DFT results

Q: What does PBEsol give for a neutral vacancy on the Gd sublattice (site 1 of 2) in Gd3InO6 [Cmc21, no. 36] (supercell of 40 atoms)?
A: The total spin magnetic moment of the cell is 74 Bohr magnetons and the max. atomic spin moment m_s is 6.814 Bohr magnetons.